Formula	Symmetry	System	Method	E_vac − E_VBM [eV]
NiSi64	P-43m	(110) surface, ending in 16 Si over 16 Si and 16 Si, from the bulk band edges	HSE06 hybrid DFT	5.54
orthorhombic Cu2FeSiS4 (110)	Pmn2_1, #31	terminated by FeS over CuS, from the bulk band edges	r2SCAN meta-GGA	5.15
orthorhombic CuAlTeS (110)	I2_12_12_1, #24	terminated by CuAlTe2 over CuAlS2, from the bulk band edges	r2SCAN meta-GGA	5.31
YBO2Se	Cmc21	(110) surface, ending in Se over Y, from the bulk band edges	r2SCAN meta-GGA	5.55
high-BaSi2O5 (001)	-	terminated by half a plane of Ba over O, from the bulk band edges	HSE06 hybrid DFT	6.00
orthorhombic Y2Mo3O12 (001)	Pba2, #32	terminated by O over Mo and 2 O, from the bulk band edges	HSE06 hybrid DFT	9.83
C54 RuAl2 (010)	-	terminated by Al over Ru, from the bulk band edges	r2SCAN meta-GGA	4.39
orthorhombic SrGeOSe2 (011)	P2_12_12_1, #19	terminated by Sr over Se, from the bulk band edges	HSE06 hybrid DFT	4.85
wolframite InTaO4 (010)	-	terminated by 2 O over In, from the bulk band edges	r2SCAN meta-GGA	7.25
orthorhombic Sn(SCN)F (011)	Pnma, #62	terminated by S over C, from the bulk band edges	HSE06 hybrid DFT	6.31
Sr3CaCu4O8	Pmmm	(111) surface, ending in SrO over CuO, SrO, CuO and CaO, from the bulk band edges	r2SCAN meta-GGA	4.01
monoclinic AgVTeO5 (001)	P2_1/c, #14	terminated by half a plane of O over Te, Ag, O, O, O, V, half a plane of O and 2 O, from the bulk band edges	HSE06 hybrid DFT	6.59
trigonal SrAg2S2 (10-11)	P-3m1, #164	terminated by Ag over S, from the bulk band edges	HSE06 hybrid DFT	5.10
tetragonal LaBi2O4I (102)	P4/mmm, #123	terminated by O over O and LaBi2I, from the bulk band edges	HSE06 hybrid DFT	6.02
tetragonal CaPdF4 (001)	I4/mcm, #140	terminated by half a plane of Pd over 2 F, from the bulk band edges	r2SCAN meta-GGA	6.95
orthorhombic YAgSe2 (001)	P2_12_12_1, #19	terminated by Se over YAg, Se and Se, from the bulk band edges	r2SCAN meta-GGA	6.01